| compound | system | functional | remark | C 1s binding energy (referenced to the vacuum level of the adsorbate-free surface, calibrated to one measured line) [eV] | ΔE_B(C 1s) relative to the substrate line [eV] | C 1s CLS in the initial-state approximation, relative to the substrate peak [eV] | final-state (screening) contribution to the C 1s binding energy shift from the substrate line [eV] |
|---|---|---|---|---|---|---|---|
| 4H-SiC(0001) surface whose top silicon atoms each carry one chemisorbed OH | C atom (bonded to 3 H and Al; one of 2 alike) of intact adsorbed AlMe2(OiPr), coverage 1.02 per nm² | r2SCAN ΔSCF on r2SCAN+rVV10 geometries | its lab check passed, but had no case like this; an idealized termination | 287.80 | 0.15 | -1.64 | 1.79 |